Simulation summary

[HSE06] Sc₃Cu₄Sn₂ (space group P31m): D(E) averaged from about 0.4 eV below to about 0.4 eV above E_F = 0.440 states/eV per atom
[HISS] ZrIr2Zn (space group Fm-3m): D(E) averaged from about 0.4 eV below to about 0.4 eV above E_F = 0.072 states/eV per atom